Calculations on the (101) face of tetragonal SrLi2SiS4 (space group I-42m) with DFT-r2SCAN yield a surface energy per unit area of 0.61 J m-2.

With DFT-r2SCAN, we obtain for the (0001) surface of Gd3Ni7B2 (space group P63/mmc) a surface energy per unit area of 1.48 J m-2.